Calculated properties

| Compound | Space group | Case | Functional | Remark | Result |
|---|---|---|---|---|---|
| tetragonal Au3Mo | I4/mmm | - | RPA@PBEsol | doubtful: it includes the strain energy of another functional's geometry | E_form 0.34 eV per atom |
| triclinic C6Hf2V7 | P1 | - | PET-OMAD-S (machine-learned potential) | - | mean atomic volume 10.9 Å³/atom |
| orthorhombic MoNb3Ta2W6 | Immm | at 3 GPa | HISS | - | density of states within about 0.4 eV of the Fermi energy 0.531 states/eV per atom |
| C3Si | Pmma | +1.5% biaxial strain in the (001) plane | r2SCANh | - | calculated band gap 1.62 eV |
| trigonal Cd4MgS8Zn3 | P3m1 | -1.6% uniaxial strain along [0001] | r2SCAN meta-GGA | - | unit-cell edge length a 4.017 angstrom; cell length c 25.97 angstrom; mass per unit volume 4.239 g/cm³; mean nearest-neighbor separation 2.411 angstrom; minimum first-shell distance around Mg 2.430 angstrom; first-shell Mg bond distance (max.) 2.434 angstrom |
| Sc4CSeS2 | Cccm | - | DFT (PBEsol) | - | mean atomic volume 16.7 Å³/atom |
| MoSi2-type AlCr2 | - | - | r2SCAN meta-GGA | - | density of states within about 0.2 eV of the Fermi energy 0.781 states/eV per atom; avg. Fermi velocity vF 3.022 10⁵ m/s |
| trigonal AgS2Sc | P3m1 | - | r2SCAN+rVV10 | - | mean atomic volume 20.6 Å³/atom |
| orthorhombic AlAu2CuTe4 | Aem2 | at 1.5 GPa | r2SCAN meta-GGA | - | unit-cell edge length a 8.584 angstrom; cell parameter along the b axis 8.549 angstrom; cell length c 12.17 angstrom; mass per unit volume 7.397 g/cm³; mean nearest-neighbor separation 2.592 angstrom; minimum first-shell distance around Cu 2.531 angstrom |
| trigonal Ag4Al5Ni | P3m1 | - | DFT-LDA | doubtful: it includes the strain energy of another functional's geometry | E_form -0.13 eV per atom |
| tetragonal IrRu8 | I4/mmm | - | SevenNet-l3i5 (machine-learned potential) | - | Voigt–Reuss–Hill shear modulus 99.69 GPa; Young's modulus E in the Hill approximation 271.5 GPa; elastic modulus C11 489.8 GPa; elastic modulus C12 199.6 GPa; elastic modulus C13 288.2 GPa; elastic modulus C33 413.9 GPa |
| rhombohedral AsBa2Pd6Si | R-3m | - | PET-OMat-S (machine-learned potential) | - | compression modulus 83 GPa |